compound & case & method & remark & result \\
\hline
hydroxylated α-Al$_{2}$O$_{3}$ (0001) facet with bridge-bonded OH at a surface concentration of 15.3/nm² & O atom (bonded to C and Al; accepting an H bond from O; one of 3 alike) of intact adsorbed Al(OMe)3, adsorbate coverage of 0.73 per nm² & HSE06 ΔSCF on r2SCAN+rVV10 geometries & not checked against measurements & core-level O 1s binding-energy shift (relative to O bonded to C and Al in gaseous Al(OMe)3) -1.60 eV \\
Al2O3 on cation-terminated In0.5Ga0.5As(001) & O atom (bonded to 1 Si at 1.57 Å and 1 Al at 1.90 Å with an angle of 151°; bonded to the added Si; 0.4 Å into the amorphous Al2O3 from the interface) at a Ga dangling bond (backed by two As and one O) with Si in place of the Ga (charge +2; 0.9 Å into the In0.5Ga0.5As from the interface) in a stack & PBEsol ΔSCF on HSE06 geometries & atoms' shifts narrowly missed their lab check; one small model of the interface; the alloy is an ordered stand-in; includes a wider rearrangement of the stack; the defect has rebonded away from its first site & O 1s XPS peak shift toward higher binding energy from the average position inside the amorphous Al$_{2}$O$_{3}$ before the defect is introduced 0.22 eV; O 1s binding energy shift due to initial-state effects, relative to the line averaged over the interior of the amorphous Al$_{2}$O$_{3}$ before the defect is introduced 1.65 eV; O 1s binding energy shift arising from final-state effects, relative to the average line inside the amorphous Al$_{2}$O$_{3}$ in the absence of the defect -1.43 eV \\